Calculated properties

formula & space group & system & theory & remark & result \\
\hline
tetragonal WSi2 & #139 & vacant silicon site & PBEsol + transition-state theory with r2SCAN vibrations & the same calculation in r2SCAN missed its lab check on diffusion in compounds & log10 of the defect diffusivity in the basal plane in cm²/s at 300 °C -7.7 \\
the Ti adatom on Si-terminated C54 TiSi2(011) & - & top atoms shifted to the lowest form found in the cut's own cell, with a the shortest axis and c the longest & r2SCAN + transition-state theory with r2SCAN vibrations & this method missed its lab check on pure metals' adatoms; its lowest form is Si vacancy plus Si adatom plus Ti adatom; a lower path may exist; a lower form of the defect may exist; uses lower magnetic states in which it wasn't relaxed; this form of the face wouldn't be stable in equilibrium & log10 of the defect diffusivity perpendicular to [-100] in cm²/s at 300 °C -14.7 \\
Mo monovacancy on the mixed Mo–Si termination of C11b MoSi2(110) & - & bulk-terminated surface & RPBE + transition-state theory with r2SCAN vibrations & the same calculation in r2SCAN missed its lab check on pure metals' adatoms; a lower path may exist; uses lower magnetic states in which it wasn't relaxed; this ideal face wouldn't be stable in equilibrium & lg D_defect (D in cm²/s, 300 °C, along [-110]) -20.3 \\
palladium adatom on the Si termination of MnP-type PdSi(100) & - & bulk-terminated surface & PBEsol + transition-state theory with r2SCAN vibrations & the same calculation in r2SCAN missed its lab check on pure metals' adatoms; its lowest form is Pd on Si's site plus Si adatom; a lower path may exist; a lower form of the defect may exist; may not be converged with the cell's size; another, rearranged cut of this plane is lower; this ideal face wouldn't be stable in equilibrium & log10 of the defect diffusivity perpendicular to [010] in cm²/s at 300 °C -6.9; common logarithm of the surface mass-transport product δD (cm³/s) across [010] in stoichiometric material at 100 °C -26.1; common logarithm of the surface mass-transport product δD (cm³/s) across [010] in stoichiometric material at 300 °C -20.6; common logarithm of the surface mass-transport product δD (cm³/s) across [010] in stoichiometric material at 400 °C -19.1 \\
Si adatom on Ni/Si-terminated δ-Ni2Si(101) & - & unreconstructed, termination with the lowest surface energy & PBEsol + transition-state theory with r2SCAN vibrations & the same calculation in r2SCAN missed its lab check on pure metals' adatoms & lg D_defect (D in cm²/s, 300 °C, along [010]) -9.7; log10 of the mass-transfer surface diffusivity δs·Ds in cm^3/s along [010] at 100 °C, stoichiometric composition -24.8; log10 of the mass-transfer surface diffusivity δs·Ds in cm^3/s along [010] at 300 °C, stoichiometric composition -19.9; log10 of the mass-transfer surface diffusivity δs·Ds in cm^3/s along [010] at 400 °C, stoichiometric composition -18.6 \\